| compound | space group | case | functional | result |
|---|---|---|---|---|
| MoTa₇ | Cmmm | -0.8% biaxial strain in the (010) plane | vdW-DF2 | mean density of states in a window of roughly ±0.2 eV centred on EF 1.181 states/eV per atom |
| Bi₂Ca₅O₂ | P4/mmm | - | MACE-MPA-0 (machine-learned potential) | C44 32.15 GPa; maximum phonon frequency at Γ (simulation cell) 386.2 cm^-1; Poisson's ratio (Hill) 0.235; polycrystalline longitudinal elastic wave velocity vl 4.156 km/s; polycrystalline transverse sound velocity 2.447 km/s; ΘD (elastic) 275.8 K |